Calculated properties

At the r2SCAN meta-GGA level, PdGa2Al (Cmcm) shows a density of states at the Fermi level of 0.22 per eV per atom.
At the r2SCAN meta-GGA level, Na2MgAlF7 (Imma) shows an energy separation ΔE to the next valence band of 0.00 eV.
At the r²SCAN+rVV10 level, InS (Immm) shows a second-order elastic constant C11 of 67.7 GPa, a second-order elastic constant C12 of 19.5 GPa, a second-order elastic constant C13 of 14.7 GPa, a second-order elastic constant C22 of 108 GPa, a second-order elastic constant C23 of 31.8 GPa and a second-order elastic constant C33 of 85.9 GPa.
At the r2SCAN meta-GGA level, MgSc5N6 (C2/m) shows a plasma frequency ωp of 2.96 eV, a root-mean-square Fermi velocity of 3.83 ×10⁵ m/s, a figure of merit ρ0λ of 22.5 ×10⁻¹⁶ Ω m², an ωp,min of 2.94 eV, a Drude plasma energy (maximum over directions) of 2.99 eV and a product of resistivity and electron mean free path along the most favourable axis of 22.0 ×10⁻¹⁶ Ω m².